{"compound": "K4AuTlSn3", "space_group": "Cc", "method": "DFT-PBE", "calculated Eg^dir [eV]": 0.47}